SevenNet-l3i5 (machine-learned potential) predicts that MgTaCu4 (F-43m) has a longitudinal sound velocity vl (polycrystalline) of 4.676 km s⁻¹, a S-wave velocity of the polycrystalline material of 2.358 km s⁻¹ and a Debye temperature derived from elastic moduli of 328.0 K.